Simulation summary

Task: estimate the r2SCAN+U result for Pb₂Cu(BO₃)₂ in P2₁/c, No. 14.
Answer: modulus of the Cu atomic spin moment with SO coupling 0.69 Bohr magnetons and total ms (with SOC) 1.00 μB per formula unit

Q: What does DFT (r2SCAN) give for SrCuZnGa in R3m?
A: The interband ε2 at 0.5 eV is 29, the interband ε2 at 0.75 eV is 34, the interband ε2 at 1 eV is 38, the interband ε2 at 1.25 eV is 17, the interband ε2 at 1.5 eV is 12 and the interband ε2 at 2 eV is 6.9.